[DFT-PBEsol] rock-salt BaO [Fm-3m], at 1 GPa: V/N = 20.7 Å³ per atom
[rev-vdW-DF2] tungsten triselenide [Pm3̄m]: V/N = 30.2 Å³ per atom